Computed values

formula  space group  method  elastic constant C$_{33}$ [GPa]  elastic constant C$_{44}$ [GPa]
zinc silicon nitride (ZnSiN$_{2}$)  R3m, rhombohedral  LDA  402.0  79.28